Simulation summary

BP/WSSe heterobilayer (BP above, WSSe ordered S–W–Se bottom to top) in the AbA Ac stacking, sites lettered from the bottom, anions in capitals, strained to a common lattice
functional: rev-vdW-DF2
remark: not checked against measurements; sensitive to the choice of valence shells
ΔE relative to AbA Ba stacking: 28.38 meV per unit cell
perpendicular distance between facing atomic planes of neighbouring layers: 3.776 angstrom

β-Si₃N₄ in P6₃/m, Ge_Si–Hf_Si pair, charge -1, spin 1/2, about C1 symmetry, nucleus: Si with 4 N at 1.65 to 1.75 Å, 3.06 Å from the atom with the most spin
functional: PBEsol on HSE06 geometries
remark: this charge is never the stable one
Voronoi atomic spin population ρ: 0.015 electrons

Cl-doped amorphous Ga-Zn-O (one Cl_O, Ga:Zn = 1:1), at an O site originally bonded to Ga at 1.79 Å, Zn at 1.90 Å, Zn at 1.95 Å
functional: HISS
remark: a learned potential made the glass; not checked against measurements; one site in one model
Fermi level, counted upwards from the conduction band minimum, at which the ion takes two electrons and parts into a neutral O vacancy and a distant ion (charge +1): -0.62 eV

α-cristobalite SiO₂(101) surface with 4.9 single silanol groups per nm², adsorbed product of the step O-Sb(NMe2)2* + H2O → O-Sb(NMe2)(OH)* + HNMe2 (earlier: Sb(NMe2)3 binds at O-H and loses NMe2 as HNMe2), coverage 0.61 per nm²
functional: r2SCAN on r2SCAN+rVV10 geometries
remark: the product may have lower forms
vacuum level with the adsorbate relative to that of the adsorbate-free surface: -0.70 eV

aqueous-phase deprotonation reaction [Sc(C₂HO₄)(H₂O)₅]²⁺ → [Sc(C₂O₄)(H₂O)₅]⁺ + H⁺, ligand, in any protonation state: oxalate
functional: ωB97M-V/C-PCM//B3LYP-D4 with no outer waters and a literature proton hydration energy
remark: the same calculation in ωB97M-V/SMD missed its lab check
pKa (25 °C): -7.8

an O vacancy with added H near the interface of amorphous HfO2 on amorphous SiO2 (model 2), 0.3 Å into the amorphous HfO2 from interface 1
functional: TASK
remark: one site in one model; a metastable level in HSE06; the glass itself may hold the carrier; the same calculation in HSE06 missed its lab check
ε(+1/0) − E_VBM, a-HfO₂: 4.59 eV

Hf1 O4 Zr1 in Pc, Mg_Hf–Va_O pair, on the O site with 2 Hf + 1 Zr neighbours at a mean 2.11 Å, net spin 1 μB at charge +1 and 0 μB at charge 0
functional: DD-r2SCAN
remark: one charge is never the lowest (negative U); the host itself traps this carrier about as well
(1+/0) defect level above the top of the valence band: 1.14 eV
donor ionization energy (1+/0): 5.19 eV

ZnInGaO4 in R3m, Pt on Zn's site, ordered model, charge +2, 2 unpaired electrons
functional: PBEsol (partly with r2SCAN force constants) + T-matrix
remark: not checked against measurements; the defect's scattering is probably a little low; a charged defect's resonance can depend on the cell's size; leaves out scattering by the defect's spin or reorientation; the real, disordered material conducts heat much less well
first (lowest) phonon-scattering resonance frequency, from phase shifts, whether sharp or broad: 1.3 THz

amorphous HfO2 on amorphous InGaZn4O7, added F atom (bonded to 3 Hf at 2.17 to 2.37 Å; 1.8 Å into the amorphous HfO2 from the interface) at an O vacancy with added F (charge +1; 1.8 Å into the amorphous HfO2 from the interface) in a stack
functional: PBEsol ΔSCF on HSE06 geometries
remark: atoms' shifts narrowly missed their lab check; one small model of the interface
core-level F 1s binding energy (on a scale that puts the mean O 1s line of the amorphous HfO2 at 531 eV, calibrated to one measured line of each element): 686.67 eV

Ga1 N1, Be_Ga–Sn_Ga pair, charge 0, atom: N with 1 Be at 1.86 Å, 2 Ga at 1.95 Å and 1 Sn at 2.03 Å, 1.9 Å from the defect
functional: r2SCAN ΔSCF
remark: such values missed their lab check
ΔE_B(N 1s) relative to the perfect crystal: -0.04 eV
initial-state component of the nitrogen 1s XPS chemical shift, referenced to the defect-free host: 0.00 eV
final-state term of the N 1s CLS (referenced to the defect-free bulk): -0.04 eV

Co(CO)₃(NO) on NH-terminated TiN(111), with 1 ML NH in the next-layer N sites, coverage 1.08 per nm², intact
functional: r2SCAN+rVV10
remark: an idealized termination
min. nonbonded d(Co···H), Co in adsorbate, H in surface: 2.79 angstrom
largest Co-N bond length change, adsorbed minus free molecule: 0.027 angstrom
largest N-O bond length change, adsorbed minus free molecule: 0.012 angstrom

rhodium (100) surface with adsorbed CN, 1.16 nm² cell
functional: rev-vdW-DF2
integral formation energy per adsorbate at 13.8 nm⁻² coverage, vs. CH₄(g), NH₃(g) and H₂(g): 3.12 eV

B1 N1 in P6₃mc, wurtzite structure, in shear on (10-10) along [-12-10], other stresses relaxed
functional: DFT (PBEsol)
remark: the same calculation in r2SCAN missed its lab check
ideal shear strength (first maximum of the true stress): 75.1 GPa

the gas-phase abstraction Ta(N(CH3)2)5 + H → Ta(CH3NCH2)(N(CH3)2)4 + H2
functional: transition-state theory with Eckart tunneling on PBE0-D3(BJ)//ωB97X-D3(BJ)
remark: not checked against measurements
log₁₀ of the rate coefficient in cm³ molecule⁻¹ s⁻¹ at 100 °C in the high-pressure limit: -10.4
log₁₀ of the rate coefficient in cm³ molecule⁻¹ s⁻¹ at 200 °C in the high-pressure limit: -10.4
log₁₀ of the rate coefficient in cm³ molecule⁻¹ s⁻¹ at 300 °C in the high-pressure limit: -10.3
log₁₀ of the rate coefficient in cm³ molecule⁻¹ s⁻¹ at 400 °C in the high-pressure limit: -10.3

TiN(001)/amorphous Ta₂O₅/TiN(001) with an excess of 5.2 O atoms nm⁻², O atom (bonded to 1 H at 0.97 Å, 1 Ti at 2.06 Å and 1 Ta at 2.13 Å; bonded to the added H; 2.0 Å into the amorphous Ta2O5 from the electrode's outer plane) at interstitial H (2.4 Å into the amorphous Ta2O5 from the electrode's outer plane) in a stack
functional: LAK ΔSCF on r2SCAN geometries
remark: atoms' shifts narrowly missed their lab check; one small model of the interface; the shift's zero is unsure by a few tenths of an eV
ΔBE(O 1s) vs. the defect-free a-Ta₂O₅ average at 3–5.5 Å from the metal: 1.33 eV

gas-phase dissociation SeCl(OSiMe3)⁺ → SeCl⁺ + OSiMe3
functional: ωB97M-V//ωB97X-D3(BJ)
remark: not checked against measurements
E_diss at 0 K: 3.96 eV

Al1 N1, Y_Al–Zr_Al pair, in its lowest form at each charge
functional: hybrid DFT (HSE06)
remark: not checked against measurements
minimum principal component of the elastic dipole tensor for q = 0 (positive = expansive): 17.7 eV
middle principal value of the elastic dipole tensor P_ij at q = 0 (positive = expands the crystal): 33.5 eV
elastic dipole tensor, max. principal value (q = 0, > 0 for expansion): 36.3 eV

a shorted capacitor of polar (Pca21) ZrO2 (001) between Ti-ended TiN(111) electrodes, 8 cation planes thick, rock-salt TiN strained to fit the film, abrupt single-domain model, polarization counted from cubic fluorite, with 1/2 O removed for each outermost cation at its top interface, polarized toward the top interface
functional: r2SCAN+rVV10
remark: not checked against measurements
ε_zz at the film center (relative to bulk at the same in-plane lattice): 0.2 %
average out-of-plane polar off-centering of cations relative to anions in the bulk: 0.29 angstrom

clean Si-Co-Si trilayer-terminated CoSi₂(111), F atom (bonded to Ta, and to Si of the surface; one of 2 alike) of intact adsorbed TaF5, coverage 0.91 per nm²
functional: PBEsol ΔSCF on r2SCAN+rVV10 geometries
remark: its lab check passed, but had no case like this; partly dissociated, with a bond stretched by over 18%
F 1s binding energy (referenced to the Fermi level, calibrated to one measured line): 685.49 eV

β-Ga2O3 in C2/m, S on O's site next to a vacancy of O, on the O site with 3 Ga neighbours at a mean 1.91 Å and the O site with 3 Ga neighbours at a mean 1.91 Å, net spin 1 μB at charge +1 and 0 μB at charge 0, in a metastable form at charge 0
functional: DD-r2SCAN + one-dimensional multiphonon theory with HSE06 coupling
remark: one charge is never the lowest (negative U); one vibration describes it poorly; near or past the s-wave limit, so it only shows fast capture; such values missed their lab check badly, and real capture can be far faster
electron capture cross-section σ_n at room temperature via direct multiphonon emission, defect charge q = +1 before capture: 7.4e-13 cm²

anatase (TiO₂), point defect Va_Ti, net spin 2 μB at charge 0 and 1 μB at charge -1, in a metastable form at charge 0
functional: HISS
remark: one charge is never the lowest (negative U); this method missed its lab check
acceptor ionization energy (0/1−): 1.69 eV
(0/1−) defect level below the bottom of the conduction band: 2.77 eV

(101̄4) surface of NiCl₂ with one extra NiCl₂ unit, reaction Ni* + 2 Cl* + 2 HBr(g) → NiBr2(g) + 2 HCl(g) at the added Ni atom (originally bonded to 4 Cl), 1.44 nm² cell
functional: HSE06-D3(BJ)//r2SCAN+rVV10
remark: r2SCAN+rVV10 missed its lab check on which materials etch
overall reaction energy, normalised to the number of atoms removed: 1.16 eV

non-crystalline In–Ga–Zn oxide with [In]:[Ga]:[Zn] = 3:2:1, O atom (bonded to 2 In and 2 Ga; 2.40 Å from the defect) at an O vacancy (charge 0; the missing O was bonded to 1 In, 2 Ga and 1 Zn; nearest metals Ga at 1.8 Å, In at 1.8 Å, Zn at 2.5 Å, Ga at 2.5 Å and Ga at 3.5 Å)
functional: DFT (r2SCAN)
remark: such values missed their lab check; a learned potential made the glass
¹⁷O NMR quadrupolar coupling parameter C_Q: -3.45 MHz
EFG asymmetry parameter η: 0.31

nitrogen vacancy near the Si₃N₄/Si(111) interface, 1.2 Å into the amorphous Si3N4 from interface 1, at a site bonded to 3 Si
functional: hybrid DFT (HSE06)
remark: one site in one model; a metastable level; this method missed its lab check; includes rebonding
offset ΔQ of the potential energy minima in the configuration coordinate diagram, 0/-1: 13.8 amu^½ Å